Computed values

According to PBEsol + Boltzmann transport with electron-phonon scattering, Cu3Au-type Pt3Zn (remark: the same calculation in r2SCAN missed its lab check) has an intrinsic (phonon-limited) resistivity ρ at 295 K of 13.3 uOhm cm and an electron mean free path at 295 K, ρλ/ρ_ph of 5.06 nm.

According to r2SCAN ΔSCF on r2SCAN+rVV10 geometries, a surface Si atom (bonded to Cl and Si, and to 2 F of the adsorbate; level with the adsorbate-free surface's top heavy atom) beside reacted NF3 (split into N (on Si) and 3 × F (on Si)) on Cl-terminated Si(100)-(2×1) (one Cl per dimer atom) (at a coverage of 0.85/nm²) (remark: other products may be lower) has a Si 2p3/2 binding energy (referenced to the vacuum level of the adsorbate-free surface, calibrated to one measured line) of 108.19 eV, a binding energy offset of the silicon 2p3/2 photoemission peak from the substrate's own peak of 3.26 eV, a Si 2p3/2 CLS in the initial-state approximation, relative to the substrate peak of 1.71 eV and a final-state relaxation term in BE(Si 2p3/2) − BE(substrate Si 2p3/2) of 1.55 eV.

At the r2SCAN+rVV10//rev-vdW-DF2 level, CH3 adsorbed on Al-terminated θ-CuAl2(001) precovered with 10.9 O per nm² (1.46 nm² cell) (remark: the same calculation in rev-vdW-DF2 missed its lab check on clean surfaces; the surface itself rearranges; an adsorbed state may be short-lived; the layer has a lower arrangement that the search missed; may include a further rebuilding of the surface) shows a ΔE_ads (negative for stable adsorption) of -2.80 eV and an adsorption energy penalty vs. the clean surface (positive = weaker binding) of -0.70 eV.

According to transition-state theory on r2SCAN+rVV10 (no better than guessing on published processes), the initial uptake of BCl3 with no inhibitor on bare Si(100), with buckled dimers (p(2×2)) versus methylated amorphous SiO2 (a model of SiOCH), with 2.8 Si-CH3 and 1.4 OH per nm² (partial pressure of the precursor: 10 Pa) (remark: this method missed its lab check on sticking probabilities; first steps on ideal surfaces, not a film's selectivity; one patch of a glass that a learned potential made; the slab may have a lower form; this approach missed its lab check on selectivity; uptake on bare Si may be too high) has a Δlog₁₀(uptake rate) at 400 °C (bare Si minus SiOCH) of 4.8.

According to RPBE//rev-vdW-DF2, SiCl adsorbed on Ni-terminated δ-Ni2Si(100) (axes b < a < c) (remark: the same calculation in rev-vdW-DF2 missed its lab check) has a formation energy relative to SiH4(g), HCl(g) and H2(g) of -1.42 eV.

According to r2SCAN+rVV10, zinc and vanadium co-doped zinc blende AlN, 16.7 at.% Zn and 8.33 at.% V on the cation sublattice (relaxed lattice parameters and positions (zero stress), one Al36Zn8V4N48 SQS, no configurational averaging) has an effective number of nearest neighbors of Al of 3.9, an average bond distance of Al to its bonded neighbors of 1.886 Å, an effective number of nearest neighbors of V of 3.9, an average bond distance of V to its bonded neighbors of 1.819 Å, an effective number of nearest neighbors of Zn of 3.7 and an average bond distance of Zn to its bonded neighbors of 2.005 Å.

According to DFT (r2SCAN), substitutional N at the O site in a-InGaZnO with In:Ga:Zn = 10:1:1 (first shell of the O site before the defect is introduced: Ga at 1.84 Å, In at 2.04 and 2.14 Å) (remark: a learned potential made the glass; not checked against measurements, and a related check on crystals missed; a single hole may be bound too weakly; one site in one model) has a (+1/0) level's depth below the conduction band minimum of 0.52 eV, a (0/-1) level's depth below the conduction band minimum of 0.40 eV, a (+1/0) level relative to the valence band maximum of 0.47 eV and a (0/-1) level relative to the valence band maximum of 0.60 eV.

At the r2SCAN + transition-state theory level, H at an interstitial site in amorphous In-Ga-Zn oxide (In:Ga:Zn = 3:1:1 at. ratio) (168-atom model no. 2) (remark: a learned potential made the glass; the activation energy is too high, to judge by measurements) shows an E_a of defect diffusion in charge state +1, 100–400 °C of 1.21 eV and a log10 of the diffusion prefactor in cm²/s (charge +1, 100 to 400 °C) of -1.7.